Calculated properties

1. Ga2AlBN4 (P3m1): MACE-MPA-0 (machine-learned potential) min. optical phonon freq. at Γ (imag. as negative) 99.56 cm⁻¹
2. hexagonal perovskite NiRbCl₃: PBEsol min. optical phonon freq. at Γ (imag. as negative) 42.26 cm⁻¹